DFT-r2SCAN predicts that the (01-12) surface of WCrB6 in R3m has a surface energy of 2.78 J/m2.

DFT-r2SCAN predicts that the (111) surface of LiPd2Pb in Fm-3m (remark: perhaps lowered by a distortion) has a surface energy of 0.83 J/m2.

DFT-PBE gives the (111) surface of Hf2GaSb3 in P-4m2 a surface energy of 0.95 J/m2.

DFT-r2SCAN predicts that the (100) surface of YNiSb in F-43m (another cut, no spin) (remark: may be polar) has a surface energy of 1.31 J/m2.

rev-vdW-DF2 predicts that the (10-11) facet of trigonal Ag2HfCl6 in P-31m (remark: perhaps lowered by a distortion) has a surface energy of 0.16 J/m2.

DFT-PBE gives the (10-12) surface of RhB in P63/mmc a surface energy of 1.82 J/m2.

r2SCAN+D4 predicts that the (001) facet of tetragonal YBi2O4Cl in P4/mmm (a different cut) (remark: may be polar) has a surface energy of 1.17 J/m2.

r2SCAN+rVV10 gives the (001) facet of tetragonal BaBe2N2 in I4/mcm (a different cut) (remark: may be polar) a surface energy of 1.83 J/m2.

DFT-r2SCAN predicts that the (0001) facet of hexagonal TaAlB4 in P6/mmm (a different cut) has a surface energy of 1.82 J/m2.

r2SCAN+rVV10 gives the (20-21) facet of hexagonal ThAuSi in P-6m2 a surface energy of 1.76 J/m2.

r2SCAN+rVV10 predicts that the (111) facet of tetragonal BaIn2Te4 in P4/nbm has a surface energy of 0.43 J/m2.

DFT-PBE predicts that the (0001) surface of Ba2Sr2Cu15 in R-3m has a surface energy of 0.24 J/m2.

DFT-PBE gives the (100) facet of cubic LiSe in Fm-3m a surface energy of 0.23 J/m2.

DFT-r2SCAN predicts that the (10-14) facet of rhombohedral SrTaN2 in R-3m has a surface energy of 0.75 J/m2.

DFT-r2SCAN gives the (0001) facet of trigonal YScGeI in P3m1 a surface energy of 0.29 J/m2.

DFT-r2SCAN gives the (150) facet of orthorhombic BaPdH in Cmcm (remark: perhaps lowered by a distortion) a surface energy of 0.35 J/m2.